crystal & symmetry & system & functional & remark & result \\
\hline
MoSTe & #8 & free-standing 2D crystal, layer count 1 & HSE06@PBE & doubtful & EA 3.78 eV \\
C2PTa & #156 & - & r2SCAN & - & electronic density of states near the Fermi level (within about 0.2 eV) 0.242 states/eV per atom \\